crystal, symmetry, system, functional, remark, result
GaN, -, "beryllium substitutional on gallium complexed with a gallium monovacancy, charge -1, spin 3/2, about C1 symmetry, nucleus: Ga with 4 N at 1.93 to 1.96 Å, 4.75 Å from the atom with the most spin", DD-PBE0 on HSE06 geometries, -, C_Q(⁶⁹Ga) 11.4 MHz; Voronoi spin population of the atom -0.004 electrons
ordered Hf0.5Zr0.5O2, #4, "rhodium substitutional on hafnium, ordered phase of the alloy", r2SCAN with HSE06 band edges, such peaks were too low in GaN, photoluminescence peak energy for radiative recombination of a conduction-band electron with the defect in charge state 0 2.80 eV
monoclinic Ga2O3, -, "iron substitutional on gallium, charge -1, spin 2, on the Ga site with 6 O at a mean 2.00 Å, about Cs symmetry, nucleus: O with 2 Ga at 1.80 to 1.89 Å and 1 Fe at 2.08 Å, 2.08 Å from the atom with the most spin, mean of 2 alike", PBEsol on HSE06 geometries, -, "¹⁷O isotropic hyperfine coupling constant -11.7 MHz; axial component of the ¹⁷O hyperfine tensor, (A∥ − A_iso)/2 -2.12 MHz; ¹⁷O quadrupole coupling constant -4.09 MHz; Voronoi spin population of the atom 0.080 electrons"
a Ga dangling bond (backed by three N) with Ge in place of the Ga near the interface of Si3N4 on the polar faces of Al0.25Ga0.75N, -, "0.6 Å into the Al0.25Ga0.75N from interface 1, the metal face, (0001), of Al0.25Ga0.75N against Si3N4", DFT-HSE06, one site in one model, "net spin magnetic moment in charge state -2 0.00 μ_B; Ge–N bond length, the shortest bond of the Ge atom, in charge state -2 2.063 angstrom; net atomic charge on the Ge atom from IAO population analysis, charge state -2 0.55 e"
interstitial Al in amorphous Ge2As3Se5, -, averaged over the lowest-energy site in each cell, DFT-r2SCAN, "not checked against measurements; a learned potential made the glass; the guest binds to a flaw of the glass in some cells; a charge between them is left out, as it didn't stay on the guest; inside a band", (+3/+1) level relative to the valence band maximum -0.14 eV
the reaction ZrF4(g) → ZrF4(s), -, -, optB88-vdW//rev-vdW-DF2, "this method missed its lab check, putting depositions too far uphill", "ΔE_elec of reaction -2.24 eV; Gibbs reaction energy at 200 °C, all gases at 1 bar each -1.14 eV; Gibbs reaction energy at 300 °C, all gases at 1 bar each -0.93 eV; Gibbs reaction energy at 400 °C, all gases at 1 bar each -0.71 eV"
α-cristobalite SiO2(101) surface with 4.9 single silanol groups per nm², -, "band of the O-H stretch of hydrogen-bonded OH bonded to Hf (one mode per cell) at the reacting site after the step O-Hf(C5H5)2Cl* + H2O → O-Hf(C5H5)2(OH)* + HCl (earlier: HfCp2Cl2 binds at O-H and loses Cl as HCl), cell area 1.6 nm²", rev-vdW-DF2, the product may have lower forms, average length of the stretching bonds 0.978 angstrom
reaction 2 Ni(dmap)2(g) + 9/2 [AlH(CH3)2]2(g) → Ni2Al3(s) + 6 Al(CH3)3(g) + 4 CH3N(CH3)CH2C(CH3)O(g) + 13/2 H2(g), -, dmap: 1-dimethylamino-2-propoxide, ωB97M(2) with measured sublimation enthalpies and rev-vdW-DF2's formation energy of the solid, the same calculation in ωB97M-V missed its lab check, "change in enthalpy on reaction, ΔH, at 298 K 3.07 eV"
Si2CN4, #41, cadmium substitutional on silicon, DFT-HSE06, -, zero-phonon energy for electron capture at a centre of charge -1 4.11 eV; lattice relaxation energy for electron capture by the -1 charge state 1.02 eV; average phonon energy ⟨ħω⟩ for electron trapping at a defect of charge -1 102 meV; classical CC-diagram barrier to nonradiative electron trapping by a defect of charge -1 2.34 eV; photoluminescence peak energy for radiative recombination of a conduction-band electron with the defect in charge state -1 3.09 eV; PL band width W(300 K) for electron capture by the -1 state 0.77 eV
Pd2Si, #189, "isolated [0001] wire in vacuum, 1.24 nm in diameter,, modeled as a periodic Pd20Si10 cell of 30 atoms", PBEsol on rescaled r2SCAN geometries, this method missed its lab check on elements' work functions, work function Φ 4.65 eV
bare bixbyite Y2O3(111), -, "ligand transfer O* + CCl4 → O-CCl3* + Cl*, which hands Cl to a top Y atom (originally bonded to 5 O), 1.94 nm² cell", RPBE//r2SCAN+rVV10, not checked against measurements; the ligand ends on another atom, reaction energy with the separated reactants as the zero of energy -2.78 eV
reaction Mo(PhEt)2* + O* → Mo(cyclo[C(CHCH3)CHCHCHCHCH])(PhEt)* + OH* on Mo(111), -, PhEt: ethylbenzene, harmonic transition-state theory on optB88-vdW//rev-vdW-DF2, "the same calculation in rev-vdW-DF2 missed its lab check on barriers; an adsorbate's ring lies on the surface, and has nearly left its metal", "log10 of the forward rate constant in s⁻¹ at 200 °C, per site at unit coverages 5.2; log10 of the forward rate constant in s⁻¹ at 300 °C, per site at unit coverages 6.3; log10 of the forward rate constant in s⁻¹ at 400 °C, per site at unit coverages 7.2"
monoclinic HfO2, #14, "nitrogen substitutional on oxygen complexed with a tantalum substitutional on hafnium, charge +1, spin 1/2, on the O site with 3 Hf at a mean 2.08 Å, about C1 symmetry, nucleus: Ta with 6 O at 1.94 to 2.17 Å and 1 N at 2.02 Å, part of the defect, 2.02 Å from the atom with the most spin", DFT-HSE06, transition-metal guests' couplings missed their lab check; this charge is never the stable one; the isotropic part lacks core polarization; in a test radical the isotropic part was over 25% off the all-electron value, anisotropic hf constant b(¹⁸¹Ta) (defined by A∥ = a + 2b) -3.36 MHz
amorphous Ga-Zn oxide (Ga:Zn = 2:1), -, "Ga atom (neighbours O at 1.82, 1.84 and 1.91 Å; H at 1.60 Å; nearest metal Ga at 2.68 Å; 1.6 Å from the defect) at an O vacancy with two H 3.4 and 5.8 Å away (charge +2; as one H on metal and a hydroxyl; the missing O was bonded to 2 Ga and 1 Zn; the metals nearest to the vacant site are Ga at 1.7 Å, Ga at 2.0 Å, Zn at 2.2 Å, Ga at 3.3 Å and Zn at 3.4 Å)", LAK ΔSCF on r2SCAN geometries, "not checked against measurements; a learned potential made the glass; includes a lasting rearrangement of the glass; without the cell's charged background, about 0.2 eV higher per unit of positive charge", XPS chemical shift ΔE_b of the Ga 2p level relative to its mean in the defect-free film 0.07 eV
reaction Al(C2H5)2* + CuCl* → Al(C2H5)2Cl* + Cu* on Al/Cu-terminated θ-CuAl2(101), -, -, optB88-vdW//rev-vdW-DF2, this method puts whole depositions too far uphill, "reaction energy E_rxn, non-interacting separate adsorbates -0.35 eV"
4H-SiC, -, "boron substitutional on silicon complexed with a magnesium substitutional on silicon, 4H polytype, charge +1, spin 1, on the quasi-cubic site of Si and the quasi-cubic site of Si, about C1 symmetry, nucleus: Si with 4 C at 1.85 to 1.88 Å, 1.85 Å from the atom with the most spin", r2SCAN on HSE06 geometries, -, Voronoi spin population of the atom -0.003 electrons
amorphous GaZnO_x (Ga/Zn = 1/5), -, "O atom (bonded to 4 Zn at 1.90 to 2.03 Å), non-defective cell, melt-quench realization 4", r2SCAN with semicore states, such values missed their lab check; a learned potential made the glass, electric quadrupole coupling constant C_Q of the O-17 nucleus 2.33 MHz
otherwise hydrogen-terminated Si(110) surface, -, "gain peak (mostly the Si-H stretch of SiH bonded to three Si; the higher in wavenumber of 2 such) in the infrared difference spectrum (after less before, reacting groups only, field normal to the surface, 20 cm-1 line width) of the step Ga(CH3)3(g) → Ga(CH3)2* + CH3* (at two bonded surface atoms (bare Si and bare Si)), cell area 1.3 nm²", r2SCAN+rVV10, not checked against measurements; the product may have lower forms, infrared intensity per cell of a single line as high as the gain peak 6.6 km/mol
N on O's site near the interface of amorphous Al2O3 on amorphous InGaZn4O7, -, "2.3 Å into the amorphous Al2O3 from interface 1, at a site bonded to 4 Al", DFT-HSE06, one site in one model, "net spin magnetic moment in charge state +3 0.00 μ_B; N–O bond length, the shortest bond of the N atom, in charge state +3 1.416 angstrom; net atomic charge on the N atom from IAO population analysis, charge state +3 -0.20 e"
reaction H2* + F* → HF* + H* on Si-terminated ZrSi2(021) (axes c < a < b), -, -, rev-vdW-DF2, -, "transition-state H–H bond length for the bond being broken 0.86 angstrom; d_TS(H-F), forming bond 1.42 angstrom; abs(ν_imag) at the TS, rigid slab 371 cm⁻¹; transition-state net Bader charge of the adsorbate -0.74 e; ZPVE correction to the forward barrier height -0.04 eV"
W_5 cluster supported on bare rutile TiO2(110), -, non-reacted adsorption configuration, rev-vdW-DF2, the same calculation in r2SCAN+rVV10 missed its lab check; depends on the slab's thickness; the flat form isn't level, E(heaped or upright) − E(flat-lying) -1.86 eV
amorphous InGaO_x (In/Ga = 1/5), -, "O atom (bonded to 3 Ga; 3.08 Å from the defect) at an O vacancy with one H 2.2 Å away (charge -1; as H on metal; the missing O was bonded to 3 Ga; the metals nearest to the vacant site are Ga at 1.5 Å, Ga at 1.6 Å, Ga at 2.2 Å, In at 3.2 Å and Ga at 3.4 Å)", DFT-r2SCAN, "not checked against measurements; a learned potential made the glass; metals trap two of the electrons, and in HSE06 such forms are almost never as stable as charge +1; without the cell's charged background, about 0.2 eV higher per unit of positive charge; with the core hole its sign may differ", "initial-state oxygen 1s core-electron binding energy minus its mean value in the film without defects 0.22 eV; O 1s BE shift (initial state only, same atom, defective minus pristine) -0.29 eV"
additional N atom in a-Ru80P20, -, "one structural model, bottleneck (highest saddle) of the easiest percolating pathway, distances to Ru: 1.87, 1.89, 1.93 Å", DFT-r2SCAN, a learned potential made the glass, "imaginary mode frequency of N, lowest of three, host atoms frozen 330 cm⁻¹; second-highest of the three vibrational frequencies of N in the frozen host 559 cm⁻¹; vibration frequency of the stiffest of the three nitrogen modes in a static host 815 cm⁻¹"
ScCl2⁺ + tBu + 2 e⁻ dissociative-ionization channel of e⁻ + Sc(tBu)Cl2 in the gas phase, -, -, ωB97M-V//ωB97X-D3(BJ), not checked against measurements, thermochemical threshold at 0 K 9.75 eV